First-principles data

With RPBE-D3//r2SCAN+rVV10, we obtain for WF₆ adsorbed on silanol-terminated α-quartz SiO₂(0001), 9.7 geminal Si–OH nm⁻² (undissociated, 0.70 molecules/nm²) (remark: the same calculation in r2SCAN+rVV10 missed its lab check) an E_slab+ads − E_slab − E_ads,free of -0.27 eV.

With rev-vdW-DF2//r2SCAN+rVV10, we obtain for (3-aminopropyl)triethoxysilane adsorbed on amorphous Al2O3 with 7.2 OH per nm² (undissociated, 0.45 molecules/nm²) (remark: not checked against measurements; one small patch, and a learned potential made the glass; the surface is metastable, as it has a lower form) an E_slab+ads − E_slab − E_ads,free of -2.13 eV.

Calculations on BCl₃ on fluorinated m-HfO₂(-111), surface F density 18.3 × 10¹⁴ cm⁻² (undissociated, 0.76 molecules/nm²) with RPBE-D3//r2SCAN+rVV10 (remark: not checked against measurements; the surface is metastable, as it has a lower form) yield an E_slab+ads − E_slab − E_ads,free of -0.29 eV.

Calculations on clean p(2×2) Si(100) with tilted (buckled) surface dimers and adsorbed WCl₅ (undissociated, 0.85 molecules/nm²) with RPBE-D3//r2SCAN+rVV10 (remark: the same calculation in r2SCAN+rVV10 missed its lab check; at best metastable, as a reacted form is lower in r2SCAN+rVV10) yield an E_slab+ads − E_slab − E_ads,free of -2.38 eV.

Calculations on HfCl₄/Ir(111), clean surface (undissociated, 0.98 molecules/nm²) with r2SCAN+rVV10 (remark: this method missed its lab check) yield an E_slab+ads − E_slab − E_ads,free of -2.28 eV.